First-principles data

DFT-HSE06 gives a Sn monovacancy in stannite-type copper magnesium tin sulfide a double acceptor level (-/2-) above Ev of 1.20 eV and a double acceptor level (-/2-) below Ec of 0.28 eV.
r²SCAN+rVV10 with HSE06 band edges predicts that Eu on In's site in ZnInAsTe (R3m) (remark: further charges may be stable) has an acceptor level (0/-) above Ev of 0.74 eV and an acceptor level (0/-) below Ec of 0.28 eV.
r²SCAN with HSE06 band edges gives a F-on-S substitution in BaCuScS3 (Cmcm, orthorhombic) (site 4c at 0 0.94 0.25) a donor level (+/0) above Ev of 1.74 eV and a donor level (+/0) below Ec of 0.03 eV.
DD-RSH-CAM predicts that a Mg monovacancy in Mg2SnGeP4 (I-4, tetragonal) (site 2a at 0 0 0) has a transition level (4+/3+) above Ev of 0.12 eV, a transition level (4+/3+) below Ec of 2.29 eV, a triple donor level (3+/2+) above Ev of 0.14 eV, a triple donor level (3+/2+) below Ec of 2.27 eV, a double donor level (2+/+) above Ev of 0.89 eV and a double donor level (2+/+) below Ec of 1.53 eV.